compound; symmetry; case; functional; remark; result
hexagonal Ba3GaPO7; No. 186; -; DFT (r2SCAN); doubtful; hole effective mass m_h* harmonically averaged over directions 1.903 m₀
orthorhombic SnSi2O6; No. 21; under an applied pressure of 4 GPa; DFT (PBEsol); doubtful; hole effective mass m_h* harmonically averaged over directions 1.764 m₀
cubic sodium hexafluorogallate; No. 225; using the Na3InF6 cell parameters; DFT (PBEsol); doubtful; hole effective mass m_h* harmonically averaged over directions 4.019 m₀
orthorhombic Ba3ZrTi2O9; No. 25; under an applied pressure of 8 GPa; RPBE; doubtful; hole effective mass m_h* harmonically averaged over directions 1.296 m₀
orthorhombic Sr2CaF6; No. 71; under an applied pressure of 10 GPa; DFT (r2SCAN); doubtful; hole effective mass m_h* harmonically averaged over directions 2.417 m₀
orthorhombic NaLuTi2O6; No. 38; under an applied pressure of 7.5 GPa; r2SCAN+rVV10; -; hole effective mass m_h* harmonically averaged over directions 1.374 m₀
PbSrTi2O6; P4mm; -3% uniaxial strain along [110]; WC; doubtful; hole effective mass m_h* harmonically averaged over directions 1.450 m₀
rhombohedral InGaSe2; No. 160; -; r2SCAN+D3(BJ); -; hole effective mass m_h* harmonically averaged over directions 0.209 m₀
monoclinic In2Al2GaN5; No. 5; -; DFT (PBEsol); -; hole effective mass m_h* harmonically averaged over directions 0.468 m₀
orthorhombic MgCd3S2Se2; No. 38; -2.4% isotropic strain within the (010) plane; revPBE+D3(BJ); -; hole effective mass m_h* harmonically averaged over directions 0.337 m₀
rhombohedral HfSn3S8; No. 166; -; PW91; -; hole effective mass m_h* harmonically averaged over directions 1.046 m₀
rhombohedral BiSbSe2Te; No. 160; -; MS2; -; hole effective mass m_h* harmonically averaged over directions 0.131 m₀
monoclinic MnSbS3; No. 12; -; rev-vdW-DF2; -; "hole effective mass m_h* harmonically averaged over directions 0.604 m₀; highest spin magnetic moment among all atomic sites 2.510 Bohr magnetons"
SnPbZrTiO6; Imm2; -2.4% biaxial strain in the (001) plane; DFT (r2SCAN); -; "hole effective mass m_h* harmonically averaged over directions 0.628 m₀; energy relative to the unstrained structure 4.491 meV per atom; average in-plane normal stress (+ tensile, − compressive) -2.046 GPa"
2H-PbI2; P-3m1; -3.6% biaxial strain in the (0001) plane, other dimensions held; PBE+D3(BJ); -; "hole effective mass m_h* harmonically averaged over directions 0.450 m₀; energy relative to the unstrained structure 13.21 meV per atom; average in-plane normal stress (+ tensile, − compressive) -1.517 GPa"
In4AlP5; Cm; -2.25% uniaxial strain along [010], other dimensions held; PBEsol+D3(BJ); -; hole effective mass m_h* harmonically averaged over directions 0.203 m₀
hexagonal RbScO2; No. 194; -3% isotropic strain within the (0001) plane; DFT (r2SCAN); -; "hole effective mass m_h* harmonically averaged over directions 1.268 m₀; energy relative to the unstrained structure 24.74 meV per atom; average in-plane normal stress (+ tensile, − compressive) -9.543 GPa"
trigonal Pb3HfZrTiO9; No. 156; +2% isotropic strain within the (0001) plane; revPBE; -; "hole effective mass m_h* harmonically averaged over directions 1.794 m₀; energy relative to the unstrained structure 9.329 meV per atom; average in-plane normal stress (+ tensile, − compressive) 5.050 GPa"
trigonal BaCd2P2; No. 164; -; DFT (PBEsol); -; hole effective mass m_h* harmonically averaged over directions 0.143 m₀
monoclinic MgHfSi2O7; No. 5; -2.4% isotropic strain within the (010) plane; DFT (PBE); doubtful; hole effective mass m_h* harmonically averaged over directions 2.721 m₀
tetragonal PbAl2SnO6; No. 121; -; DFT (PBEsol); doubtful; hole effective mass m_h* harmonically averaged over directions 0.754 m₀
WMoO6; -; 2D sheet; DFT (PBEsol); -; hole effective mass m_h* harmonically averaged over directions 1.183 m₀
monoclinic LaTaCl8; No. 3; -; PBE+D3(BJ); doubtful; hole effective mass m_h* harmonically averaged over directions 4.445 m₀
BeHgZn2Te4; C2; +2.4% biaxial strain in the (001) plane; GLLB-SC; -; hole effective mass m_h* harmonically averaged over directions 0.210 m₀
ReO3-type tungsten trioxide; -; (110) plane strained biaxially by +1.5%, remaining dimensions unchanged; rVV10; doubtful; hole effective mass m_h* harmonically averaged over directions 1.790 m₀
orthorhombic Cd4PTe2Br; No. 25; +2.4% uniaxial deformation along [100]; PW91; -; "hole effective mass m_h* harmonically averaged over directions 0.360 m₀; energy relative to the unstrained structure 2.324 meV per atom; σ_uniaxial (tensile > 0) 0.921 GPa"
rhombohedral SnSc2Te4; No. 166; -; r2SCAN+rVV10; -; hole effective mass m_h* harmonically averaged over directions 0.433 m₀
trigonal In4Se3S; No. 156; -; revPBE+D3(BJ); -; hole effective mass m_h* harmonically averaged over directions 0.157 m₀
monoclinic CaCrCl5; No. 15; using the CaTiCl5 cell parameters; DFT (PBEsol); doubtful; hole effective mass m_h* harmonically averaged over directions 3.303 m₀
CHfSiO6; P1; +1% biaxial strain in the (100) plane; SCAN; -; hole effective mass m_h* harmonically averaged over directions 2.574 m₀
YGa2AlO6; R3; -; DFT (r2SCAN); -; hole effective mass m_h* harmonically averaged over directions 2.473 m₀
orthorhombic BaPbZr2O6; No. 38; under an applied pressure of 6 GPa; SCAN; -; hole effective mass m_h* harmonically averaged over directions 1.619 m₀